DFT results

Task: estimate the HSE06 hybrid DFT result for V_O–H complex near the a-La₂O₃/a-SiO₂ interface (at a depth of 6.1 Å in amorphous La₂O₃ from interface 1) (remark: one site in one model; a metastable level; the passivant doesn't stay bonded at the defect; includes a wider rearrangement of the stack; its depth differs with its charge; this method missed its lab check).
Answer: (+2/+1) charge transition level above the VBM of amorphous La₂O₃ 2.49 eV